{"compound": "SnSi5Ge6", "space_group": "Pmm2, orthorhombic", "system": "neutral missing Si atom (site 1 of 3), 24-atom simulation cell, with respect to the elemental phases", "method": "r²SCAN", "remark": "doubtful: it includes the strain energy of another functional's geometry", "E_f [eV]": 2.6}
{"compound": "LaRhGe3", "space_group": "I4mm, tetragonal", "system": "Ga substituting for Ge (4-fold site), substitution level 1/15", "method": "WC", "remark": "doubtful: it includes the strain energy of another functional's geometry", "substitution energy E_sub [eV]": 0.0}
{"compound": "MnNiCl2Br2", "space_group": "C2/m, monoclinic", "system": "two-dimensional crystal, 2-layer stack", "method": "r2SCAN+rVV10", "largest local magnetic moment (spin contribution) [Bohr magnetons]": 4.441}
{"compound": "KSn2AsBr2", "space_group": "P-6m2", "system": "(11-20) surface, 4.2 Å film", "method": "HSE", "valence band maximum below the vacuum level [eV]": 4.8}
{"compound": "ZrGeSi4N8", "space_group": "Pm, monoclinic", "method": "MACE-MPA-0+D3(BJ) (machine-learned potential)", "E_f [eV/atom]": -1.0}
{"compound": "B4N3As", "space_group": "Pmm2, orthorhombic", "method": "DFT-LDA", "near-Fermi-level density of states (DOS, window half-width ≈ 0.4 eV) [states/eV per atom]": 0.025}
{"compound": "In3Ga2AlP6", "space_group": "Pm, monoclinic", "method": "revTPSS", "remark": "doubtful: it includes the strain energy of another functional's geometry", "E_f [eV/atom]": -0.3}
{"compound": "Al6As5P (10-10) surface", "space_group": "P31m, trigonal", "system": "18.1-Å-thick slab", "method": "WC", "electron affinity χ [eV]": 3.8}